Calculated properties

Formula	Space group	Theory	Result
NdCrTeO6	P-31c	r2SCAN+U	average Bader charge of Nd 2.36 e; average Bader charge of Cr 1.89 e; average Bader charge of Te 3.43 e; average Bader charge of O -1.28 e
LaMg4Ir	Pmma	r2SCAN meta-GGA	shear modulus of elasticity 25.9 GPa; E-modulus 66.5 GPa; lateral contraction ratio ν 0.28; D_calc 5.08 g/cm^3; bulk modulus −V(∂P/∂V) 50.7 GPa; universal elastic anisotropy index 1.8